Within GFN1-xTB (tight binding), Sn$_{2}$Si$_{3}$Ge$_{5}$ [Imm2, No. 44] (-1% (001) biaxial strain) is found to have a strain energy per atom of 1.546 meV per atom and a mean biaxial stress (tension positive) of -1.006 GPa.
Within r2SCAN+D3(BJ)-ATM, HfSiO4 [P-6m2] (+2% biaxial strain in the (10-10) plane) is found to have a strain energy per atom of 6.775 meV per atom and a mean biaxial stress (tension positive) of 2.416 GPa.
Within PET-OMat-S (machine-learned potential), Gd$_{3}$CSb [Pm$\bar{3}$m, No. 221] (+2.25% [110]/[001] shear strain) is found to have a strain energy per atom of 1.497 meV per atom and a τ$_{shear}$ of 0.890 GPa.
B$_{3}$N$_{2}$P [Imm2, No. 44] (under uniaxial strain of +1.6% in the [100] direction) was studied in LDA, where its strain energy per atom equals 3.296 meV per atom and its uniaxial stress (+ tensile, − compressive) equals 8.827 GPa.
An isolated sheet of HfSeTe (under an in-plane biaxial strain of +1.2%) was studied in r2SCAN, where its strain energy per atom equals 2.489 meV per atom and its mean in-plane stress (σ$_{xx}$ + σ$_{yy}$)/2 (negative in compression) equals 0.927 N/m.
Within PET-OMat-S (machine-learned potential), SnCd$_{2}$Pb$_{2}$Te$_{5}$ [R3m, No. 160] (-1.5% (0001) biaxial strain) is found to have a strain energy per atom of 2.437 meV per atom and a mean biaxial stress (tension positive) of -0.840 GPa.
VGaLiS$_{4}$ [Imma, No. 74] (+3% (100) biaxial strain) was studied in SevenNet-l3i5 (machine-learned potential), where its strain energy per atom equals 10.78 meV per atom and its mean biaxial stress (tension positive) equals 3.005 GPa.
Within PBE+D3(BJ), α-tin monoxide [P4/nmm, No. 129] (+1.5% (001) biaxial strain) is found to have a strain energy per atom of 3.594 meV per atom and a mean biaxial stress (tension positive) of 2.345 GPa.